Computed values

## Li2Ni2GeSi (P4mm)
r2SCAN results
V/N: 14.8 Å3/atom

## Cs2Ag3Br7 (cesium silver bromide) (Pm, No. 6)
r²SCAN+rVV10 results
calculated Kane energy parameter of the lowest vertical band-to-band transition: 0.10 eV

## Pb2MgF6 (lead magnesium fluoride) (Aea2, No. 41)
r²SCAN, of the electrons alone, at long wavelengths results
refractive index n: 1.757
birefringence magnitude: 0.049

## SrPtIn4 (Cmcm)
r2SCAN results
V/N: 24.6 Å3/atom

## Ga3Al7 (I-4m2)
r2SCAN results
density: 4.01 g cm⁻³
cohesive energy: 3.34 eV atom⁻¹
electronic DOS g(E_F): 0.375 per eV per atom

## Li2Lu5H2Te6 (P-3m1, No. 164), wavelength: 633, thickness: 10
r2SCAN results
b* component in CIE L*a*b* color space: -12
metric chroma (C*): 12
solar-weighted absorptance of a planar surface: 66 %
light transmittance τ_v of a layer of thickness 10 nm under daylight illumination: 73 %
width of the energy window where the principal components of Re ε differ in sign: 0.00 eV
ΔR between polarizations at 633 nm: 3 points

## Mo11Rh (Immm)
r2SCAN results
remark: the magnetic order is undecided
largest atomic magnetic moment: 0.12 μ_B
spontaneous magnetization: 0.02 T
absolute spin polarisation at the Fermi level: 3 %
min(E_non-FM) − E_FM: 1 meV per magnetic atom

## IrB (iridium boride) (P-6m2, No. 187)
r2SCAN results
density: 15.67 g cm⁻³
energy relative to the most stable decomposition products: 46 meV/atom
cohesive energy: 6.87 eV atom⁻¹
electronic DOS g(E_F): 0.41 per eV per atom